Computed values

Formula & Symmetry & Case & Functional & Remark & Result \\
\hline
SrGa$_{2}$As$_{2}$O$_{7}$ & R32, no. 155 & F at the O position, site 3b at 0 0 0.5 & hybrid DFT (HSE06) & The perfect crystal gains by a distortion that a defect or a carrier set off in another calculation, so it is probably unstable at 0 K, and these numbers are for the undistorted form & (+1/-1) level relative to the valence band maximum 3.40 eV; (+1/-1) level's depth below the conduction band minimum 1.98 eV \\
SrCaNF & R3m, no. 160 & Li at the Ca position & DD-RSH-CAM & further charges may be stable & (0/-1) level relative to the valence band maximum 1.38 eV; (0/-1) level's depth below the conduction band minimum 2.34 eV \\
CuAu-I ordered InGaAs2 & P-4m2 & Si on Ga's site next to a vacancy of Ga, an ordered alloy & hybrid DFT (HSE06) & Si_Ga–v_Ga(-2) can rearrange into a lower defect; Si_Ga–v_Ga can rearrange into a lower defect & (-1/-2) level relative to the valence band maximum 0.37 eV; (-1/-2) level's depth below the conduction band minimum 0.26 eV \\
sinoite (disilicon dinitride oxide) & - & Si vacancy paired with a H interstitial defect & DFT (r2SCAN) & v_Si–H_i(-3) may not be converged & (-2/-3) level relative to the valence band maximum 2.86 eV \\
Sm$_{2}$O$_{2}$(CN$_{2}$) & P$\bar{3}$m1, no. 164 & S at the N position & r²SCAN with HSE06 band edges & further charges may be stable; 4f levels left out & (+1/0) level relative to the valence band maximum 2.92 eV; (+1/0) level's depth below the conduction band minimum 2.13 eV; (0/-1) level relative to the valence band maximum 2.96 eV; (0/-1) level's depth below the conduction band minimum 2.09 eV \\
wurtzite ZnO & P63mc & Sn on Zn's site next to a vacancy of O & PBE0 & Sn_Zn–v_O(+4) may not be converged & (+4/+2) level relative to the valence band maximum 0.39 eV \\
CuIn$_{2}$PS$_{2}$ & I$\bar{4}$m2, no. 119 & Mg at the In position & hybrid DFT (HSE06) & - & (0/-1) level relative to the valence band maximum 0.05 eV; (0/-1) level's depth below the conduction band minimum 0.93 eV \\
ZnAlAsSe & R3m, no. 160 & As-on-Se antisite defect & r²SCAN with HSE06 band edges & - & (0/-1) level relative to the valence band maximum 0.23 eV; (0/-1) level's depth below the conduction band minimum 2.18 eV \\
Mg$_{6}$SeS$_{5}$ & C2/m, no. 12 & F at the Se position & hybrid DFT (HSE06) & - & (+1/0) level relative to the valence band maximum 3.43 eV; (+1/0) level's depth below the conduction band minimum 0.11 eV; (0/-1) level relative to the valence band maximum 3.43 eV; (0/-1) level's depth below the conduction band minimum 0.11 eV \\
α-quartz silicon(IV) oxide & - & N at the O position paired with a H interstitial defect & PBE0 & - & (+1/0) level relative to the valence band maximum 1.59 eV \\
y-YPS & - & Mg at the Y position & r²SCAN with HSE06 band edges & further charges may be stable & (0/-1) level relative to the valence band maximum 1.84 eV; (0/-1) level's depth below the conduction band minimum 5.23 eV \\
4H-carborundum & - & H at the C position, site 2a at 0 0 0.19 & r²SCAN with HSE06 band edges & further charges may be stable & (+3/+1) level relative to the valence band maximum 0.90 eV; (+3/+1) level's depth below the conduction band minimum 2.24 eV; (+1/0) level relative to the valence band maximum 2.03 eV; (+1/0) level's depth below the conduction band minimum 1.11 eV; (0/-1) level relative to the valence band maximum 2.74 eV; (0/-1) level's depth below the conduction band minimum 0.40 eV \\